Crystal, Symmetry, Case, Method, Result
trigonal Al₃P₂Sb, P3m1, -, GGA-PBEsol, unit cell dimension a 4.022 Å; length of lattice vector c 9.915 Å; crystallographic density Dx 3.163 g/cm³; mean nearest-neighbor separation 2.414 Å
rhombohedral NiAg, R3̄m, -, GGA-PBEsol, unit cell dimension a 2.690 Å; length of lattice vector c 12.96 Å; crystallographic density Dx 10.22 g/cm³; mean nearest-neighbor separation 2.660 Å; smallest first-neighbour distance of nickel 2.660 Å; largest Ni–ligand distance in the first coordination shell 2.690 Å
GeAsSe, -, ultrathin sheet, GGA-PBE, unit cell dimension a 5.120 Å; length of lattice vector b 10.37 Å; mean nearest-neighbor separation 2.425 Å; out-of-plane distance between the outermost atoms 3.430 Å; smallest first-neighbour distance of germanium 2.389 Å; largest Ge–ligand distance in the first coordination shell 2.510 Å
trigonal Pd₆SiGe₂, P3, (0001) plane strained biaxially by +1.6%, GGA-PBE, unit cell dimension a 6.790 Å; length of lattice vector c 3.430 Å; crystallographic density Dx 9.844 g/cm³; mean nearest-neighbor separation 2.513 Å; smallest first-neighbour distance of palladium 2.462 Å; largest Pd–ligand distance in the first coordination shell 3.320 Å